DFT results

Within RPBE ΔSCF on r2SCAN+rVV10 geometries, a surface W atom (bonded to 10 W, and to S of the adsorbate; level with the adsorbate-free surface's top heavy atom; one of 3 alike) beside reacted SOCl2 (split into S (on W), O (on W) and 2 × Cl (on W)) on uncovered (110) face of tungsten (coverage 0.88 per nm²) (remark: its lab check passed, but had no case like this; other products may be lower) is found to have a BE(W 4f7/2) relative to the Fermi edge with single-line experimental calibration of 31.26 eV and a ΔBE(W 4f7/2) vs. the substrate peak of -0.13 eV.